DFT results

compound	symmetry	theory	calculated density [g cm⁻³]	formation energy with respect to competing phases [meV per atom]	cohesive energy of the solid [eV per atom]	D(EF) [per eV per atom]
Li6Zn2P	P-3m1	r2SCAN meta-GGA	2.69	24	2.18	0.14
Ti4C3Te	P6_3/mmc, No. 194	r2SCAN meta-GGA	5.89	94	6.34	0.31